{"formula": "In₂AlAs₂Sb", "sg": "Cm", "xc": "SG4", "theoretical occupied-unoccupied gap [eV]": 0.040}
{"formula": "Cd₄HgSeTe₄ (010)", "sg": "Cm", "case": "4.5-Å-thick slab", "xc": "HSE06", "IP [eV]": 5.8}